Calculated properties

With PBE0-D3(BJ)//ωB97X-D3(BJ), we obtain for gaseous RuI2(CO)3 (name: tricarbonyldiiodoruthenium) (remark: not checked against measurements) an adiabatic ionization energy (rearranged cation) of 8.14 eV and an adiabatic electron affinity EA_ad of 2.97 eV.